compound; system; theory; remark; result
pristine W(110); "reaction MoO2Cl2 → MoO2Cl* + Cl* at a full inhibitor layer of aniline (bound by aniline → C6H6N* + ½ H2; 2.0 per nm²), 1.48 nm² periodic slab model"; r2SCAN+rVV10; not checked against measurements; reaction energy (from the separated reactants to the adsorbed products) -5.07 eV
an isolated pair of neutral Si and Te atoms; lowest electronic state found, spin-unrestricted; scalar-relativistic MP2; unlike r2SCAN's; net number of unpaired spins (0.45 Å apart) 2
corundum (Al2O3); Y_Al, total spin moment of 1 μB in the +1 charge state and 0 μB in the 0 charge state; DD-r2SCAN; such values missed their lab check; "vertical emission energy if radiative (electron capture at charge +1) 6.81 eV; vertical photoionization energy (hole release from charge +1) 3.34 eV"
amorphous InGaZnO4 of low density (4.75 g/cm³); "Ga atom (neighbours O at 1.80, 1.81, 1.84 and 1.88 Å; nearest metal In at 2.99 Å; 2.21 Å from the defect) at an O vacancy (charge +2; the missing O was bonded to 3 In and 1 Ga; nearest metals In at 2.0 Å, Ga at 2.2 Å, In at 2.4 Å, In at 2.8 Å and Zn at 3.5 Å)"; LAK ΔSCF on r2SCAN geometries; "not checked against measurements; a learned potential made the glass; without the cell's charged background, about 0.2 eV higher per unit of positive charge"; core-level Ga 2p binding-energy shift (relative to its element's mean in the defect-free film) -0.48 eV
Σ9 (221)[1-10] symmetric tilt boundary in fcc Ir; -; RPBE; not checked against measurements; work of separation 3.59 J/m²
dissociation of adsorbed NH into adsorbed H and N on Al/Ni-terminated NiAl(110); -; harmonic transition-state theory on optB88-vdW//rev-vdW-DF2; the same calculation in rev-vdW-DF2 missed its lab check on barriers; "log10 of the forward rate constant in s⁻¹ (200 °C) -4.4; log10 of the forward rate constant in s⁻¹ (300 °C) -1.2; log10 of the forward rate constant in s⁻¹ (400 °C) 1.0; log10 of the backward rate constant in s⁻¹ (300 °C, per site at unit coverages) 1.7"
bare, unpassivated (110) RuAl; "surface Ru atom (bonded to 6 Al and 4 Ru, and to O of the adsorbate; 0.1 Å above the adsorbate-free surface's top heavy atom; one of 2 alike) beside reacted N2O (split into N2 (on Ru) and O (on Al and Ru)), θ = 1.00 nm⁻²"; RPBE ΔSCF on r2SCAN+rVV10 geometries; "its lab check passed, but had no case like this; other products may be lower"; core-level Ru 3d5/2 binding-energy shift (relative to the substrate's own line) 0.36 eV
freestanding (011)-oriented monoclinic HfO2 (P21/c) thin film with a thickness of 6 cation layers; no adsorbates; r2SCAN+rVV10; this method missed its lab check; "change from the bulk in the spacing between cation layers 1 and 2 (counted from the surface, mean of both faces) -18.5 %; change from the bulk in the spacing between cation layers 2 and 3 (counted from the surface, mean of both faces) 7.2 %; change from the bulk in the spacing between cation layers 3 and 4 (counted from the surface, mean of both faces) -5.8 %"
HCl-covered GaN(10-10) (1.0 HCl/nm², initially bare); reaction HCl(g) → HCl(surface, split or whole), in-plane supercell area: 0.99 nm2; (RPA+rSE)@PBEsol//r2SCAN+rVV10; not checked against measurements; mean reaction energy (from zero up to this coverage) -2.94 eV
pair of neutral Zn and Sr atoms in vacuum; lowest-energy state found, with respect to the isolated atoms; scalar-relativistic ωB97M-V; not checked against measurements; "interaction energy (0.6 Å apart) 1033.5 eV; interaction energy (0.7 Å apart) 569.8 eV; interaction energy (0.8 Å apart) 328.9 eV; interaction energy (0.9 Å apart) 201.0 eV; interaction energy (1 Å apart) 128.7 eV; interaction energy (1.1 Å apart) 84.88 eV"
diffusion of the pair of substitutional As and a vacancy on Si sites along the Σ5 (310)[001] symmetric tilt grain boundary in diamond-cubic Si; charge state 0; DD-PBE0; not checked against measurements; "migration barrier (along [001]) 2.14 eV; migration barrier (along [1-30]) 2.14 eV; migration barrier in the easiest direction minus the bulk's 1.03 eV; migration barrier in the easiest direction minus the bulk's, plus the segregation energy 0.02 eV"
alpha-MoSi2; Zn_Mo; RPBE; not checked against measurements; "relaxation volume 4.2 Å³; slope of the formation energy with tensile biaxial strain in the (001) plane -141 meV/%; slope of the formation energy with tensile strain under uniaxial stress along [100] -53 meV/%"